First-principles data

Calculations on an Au interstitial (Au_i) in 4H-SiC (spin-polarized, total moment 1 μB at charge state 0 and 0 μB at charge state -1, not the lowest-energy structure but a metastable one at charge state 0) with HISS (remark: one charge is never the lowest (negative U); such barriers missed their lab check, and real ones can be far lower) yield a classical electron-capture energy barrier from the crossing of the configuration-coordinate curves, initial charge 0 of 0.32 eV, a nonradiative electron capture barrier in the Marcus approximation, charge state 0 before capture of 0.21 eV and a Marcus barrier for hole capture in charge state -1 of 2.01 eV. Calculations on an As atom occupying a Ga lattice site (As_Ga) in GaN (net magnetization 0 μB (q = +2), 1 μB (q = +1)) with r2SCAN (remark: one charge is never the lowest (negative U); from an extrapolated curve; such barriers missed their lab check, and real ones can be far lower) yield a classical electron-capture energy barrier from the crossing of the configuration-coordinate curves, initial charge +2 of 0.20 eV, a nonradiative electron capture barrier in the Marcus approximation, charge state +2 before capture of 0.22 eV and a Marcus barrier for hole capture in charge state +1 of 0.34 eV. With HISS, we obtain for N on O's site in α-quartz SiO2 [P3221] (net spin 1 μB at charge 0 and 0 μB at charge -1) (remark: such barriers missed their lab check, and real ones can be far lower) a classical electron-capture energy barrier from the crossing of the configuration-coordinate curves, initial charge 0 of 1.63 eV, a nonradiative electron capture barrier in the Marcus approximation, charge state 0 before capture of 1.66 eV, a classical hole capture barrier at charge -1 from the configuration coordinate diagram of 2.06 eV and a Marcus barrier for hole capture in charge state -1 of 1.77 eV. Calculations on interstitial Fe in diamond cubic Si [Fd-3m] (net spin 3 μB at charge +1 and 2 μB at charge 0) with DD-r2SCAN (remark: this level is far from its measurements; from an extrapolated curve; such barriers missed their lab check, and real ones can be far lower) yield a classical electron-capture energy barrier from the crossing of the configuration-coordinate curves, initial charge +1 of 0.92 eV and a classical hole capture barrier at charge 0 from the configuration coordinate diagram of 0.48 eV.